First-principles data

Bi6MoO12 (R-3), S substituting for O (next to 2 Bi), 1 in 24; HSE (remark: doubtful: the cells may differ in a second way, such as a distortion that only some of them made, so their differences needn't come from the stated change); per-atom volume change ΔV/V0 9.671 %
Zr3Ti3Au2 (Pmm2), neutral Zr-on-Au antisite (site 1 of 2), 32-atom cell, from the pure elements; MACE-MPA-0 (machine-learned potential); energy of formation 1.81 eV
vacancy-ordered double perovskite Br6PdRb2(110) slab, slab thickness = 10.9 Å; HSE; theoretical smallest direct gap 1.709 eV
AgCa2Si3 (Fmmm, No. 69), As_Si (site 2 of 2), 1 out of 12; r²SCAN; substitution energy -0.30 eV
AlCrCu (P4/nmm, No. 129), neutral Al_Cu, supercell of 24 atoms; r²SCAN; average outward displacement of the defect's nearest neighbors 0.023 Å; displacement d_max of the most displaced host atom 0.079 Å
BaGe2MgPt(100) slab (I-4m2, No. 119), slab thickness = 8.8 Å; SG4; WF 3.17 eV
Au2Ga2LaZn(11-20) slab (P-3m1, No. 164), slab thickness = 8.7 Å; r2SCAN+SOC; WF 3.98 eV
Ag8Y(101) slab (I4/mmm, No. 139), slab thickness = 7.6 Å; SCAN+rVV10; theoretical Eg 0.00 eV